{"formula": "second transition state for Sn–O bond cleavage in Sn(OH)2F-OSn(OH)3 (SnO2 cluster model) by HCl in aqueous solution", "case": "3 further explicit waters, etchant at 1 mol/L, its parts already together, a path on which the metal first binds the new group; at this point: Sn-O breaks", "xc": "ωB97M-V/SMD//B3LYP-D4", "WBI(Sn–O_leaving)": 0.05, "IAO atomic charge at the Sn centre [e]": 1.87, "IAO charge q(O) of the leaving atom [e]": -0.93}
{"formula": "first transition state in the aqueous cleavage of the Sn-O bond of Sn(OH)3-OSn(OH)3 (a cluster model of SnO2) by HO2⁻ (keeping its O-O bond)", "case": "3 further explicit waters, etchant at 1 mol/L, a path on which the metal first binds the new group; at this point: Sn-O forms", "xc": "ωB97M-V/SMD//B3LYP-D4", "bond order (Wiberg) of the nascent Sn–O bond": 0.07}